formula, space group, system, functional, remark, result
monoclinic zirconium dioxide, -, "N at the O position, on the O site with 3 Zr neighbours at a mean 2.09 Å, net spin 0 μB at charge +1 and 1 μB at charge 0", HSE06, one charge is never the lowest (negative U), mass-weighted displacement ΔQ between the charge states (+1/0) 5.49 amu^½ Å; largest displacement of an atom between the charge states (+1/0) 0.88 Å
MgO (magnesia), "Fm3̄m, No. 225", "N at the O position, net spin 2 μB at charge +1 and 1 μB at charge 0", r2SCAN, -, mass-weighted displacement ΔQ between the charge states (+1/0) 1.20 amu^½ Å; largest displacement of an atom between the charge states (+1/0) 0.09 Å
4H-silicon carbide, "P6₃mc, No. 186", "As at the Si position next to vanadium at the Si position, on the hexagonal site of Si and the quasi-cubic site of Si, net spin 0 μB at charge +2 and 1 μB at charge +1", HISS, the pair isn't bound at some charges, mass-weighted displacement ΔQ between the charge states (+2/+1) 0.66 amu^½ Å; largest displacement of an atom between the charge states (+2/+1) 0.07 Å
Zn on Hf's site near the interface of amorphous HfO2 on amorphous InGaZnO4, -, "2.6 Å into the amorphous HfO2 from interface 2, at a site bonded to 6 O", HSE06, one site in one model; includes a wider rearrangement of the stack; involves a charge at which the stack's own anions bond to each other; not converged with the cell's size; this method missed its lab check; includes rebonding, mass-weighted displacement ΔQ between the charge states (+1/-2) 22.2 amu^½ Å
wurtzite aluminum nitride, -, "native Al interstitial, net spin 1 μB at charge +2 and 0 μB at charge +1", DD-r2SCAN, one charge is never the lowest (negative U), mass-weighted displacement ΔQ between the charge states (+2/+1) 3.76 amu^½ Å; largest displacement of an atom between the charge states (+2/+1) 0.48 Å
beta-gallium(III) oxide, "C2/m, No. 12", "N at the O position next to a missing O atom, on the O site with 4 Ga neighbours at a mean 2.01 Å and the O site with 3 Ga neighbours at a mean 1.87 Å, net spin 1 μB at charge 0 and 0 μB at charge -1, in a metastable form at charge 0", r2SCAN, one charge is never the lowest (negative U), mass-weighted displacement ΔQ between the charge states (0/-1) 3.23 amu^½ Å; largest displacement of an atom between the charge states (0/-1) 0.24 Å
diamond cubic silicon, -, "Cd at a substitutional site, net spin 3 μB at charge +1 and 2 μB at charge 0", DD-r2SCAN, the spin is unsure, mass-weighted displacement ΔQ between the charge states (+1/0) 1.40 amu^½ Å; largest displacement of an atom between the charge states (+1/0) 0.09 Å
wurtzite GaN, P63mc, "P on N's site next to a vacancy of Ga, net spin 1 μB at charge -2 and 0 μB at charge -3", HISS, the same atoms are lower as another defect, mass-weighted displacement ΔQ between the charge states (-2/-3) 1.85 amu^½ Å; largest displacement of an atom between the charge states (-2/-3) 0.16 Å